formula	case	functional	remark	result
(N2)_i in low-density a-InGaZnO4 (ρ = 5.53 g cm⁻³)	void-adjacent site where it sits as molecular N2 in charge state 0, neither N bonded to a metal, EF at the CBM, relative to N2 gas	HSE06 (relaxed in HSE06)	a learned potential made the glass; not checked against measurements; without dispersion; one site in one model	formation energy in charge state 0 0.07 eV
Al(CH3)2ClI on Al-terminated θ-CuAl2(001)	-	RPBE//rev-vdW-DF2	the same calculation in rev-vdW-DF2 missed its lab check	formation energy w.r.t. Al(s) + CH4(g) + HCl(g) + HI(g) + H2(g) -1.65 eV
CH3N(CH2)CHCH(CH3)O adsorbed on Si-terminated NiSi2(111)	-	r2SCAN+rVV10//rev-vdW-DF2	the same calculation in rev-vdW-DF2 missed its lab check	ΔEf [CH4(g)/NH3(g)/H2O(g)/H2(g) reference] 3.96 eV
one N atom replacing one O atom in amorphous In-Ga oxide (In:Ga atomic ratio 1:1)	at an O site originally bonded to Ga at 1.82 Å, In at 2.03 Å, Ga at 2.11 Å, Fermi level at the conduction band minimum, against ½N2 and ½O2	r²SCAN	a learned potential made the glass; not checked against measurements, and a related check on crystals missed; one site in one model; includes a lasting rearrangement of the glass	formation energy in charge state -1 3.86 eV
one Cl atom replacing one O atom in amorphous In-Ga oxide (In:Ga atomic ratio 1:5)	substituting for O that had Ga neighbors at 1.91, 2.06 and 2.07 Å and one In at 2.33 Å, Fermi energy at the conduction band edge, with respect to ½Cl2 and ½O2	r²SCAN	a learned potential made the glass; not checked against measurements; one site in one model; includes a lasting rearrangement of the glass	formation energy in charge state +1 1.85 eV
CH3O surface species on a TaSi2(10-12) slab with silicon termination	-	r2SCAN+rVV10//rev-vdW-DF2	the same calculation in rev-vdW-DF2 missed its lab check	formation energy taking CH4(g), H2O(g) and H2(g) as reference states -0.22 eV
CH3NC(CH)O/Ru(10-11)	-	rev-vdW-DF2	this method missed its lab check	ΔEf [CH4(g)/H2O(g)/NH3(g)/H2(g) reference] 2.39 eV
Al(CH3CH(CH3)O)Cl on the Al-terminated Al3Ti(110) surface	-	rev-vdW-DF2	this method missed its lab check	formation energy w.r.t. Al(s) + CH4(g) + H2O(g) + HCl(g) + H2(g) -1.65 eV
SiH2 adsorbed on Si-terminated ZrSi2(021) (axes c < a < b)	-	optB88-vdW//rev-vdW-DF2	the same calculation in rev-vdW-DF2 missed its lab check	ΔEf [SiH4(g)/H2(g) reference] -0.73 eV
an O vacancy near the interface of HfO2 on Si(001)	4.2 Å into the amorphous HfO2 from interface 2, the lower (001) face of Si against HfO2, at a site bonded to 3 Hf, Fermi level at the VBM of Si, against O2 molecules	HISS	one site in one model; the defect moves or rebonds away from this site; not converged with the cell's size; a lower structure may be missing; not checked against measurements	defect formation energy in charge state +2 3.40 eV
SiCl2F adsorbed on C49 TiSi2(021) with Si termination (a < c < b setting)	-	optB88-vdW//rev-vdW-DF2	the same calculation in rev-vdW-DF2 missed its lab check	ΔEf [HF(g)/SiH4(g)/HCl(g)/H2(g) reference] -3.77 eV
extra H atom at an interstitial site near the amorphous HfO2/amorphous InGaZnO4 interface	1.8 Å from interface 1 on the amorphous HfO2 side, bonded to 1 O when charged +1 and to 1 In + 1 Zn when charged -1, EF at the valence-band top of amorphous InGaZnO4, relative to molecular H2	HISS	one site in one model; its depth differs with its charge; not checked against measurements	defect formation energy in charge state -1 5.07 eV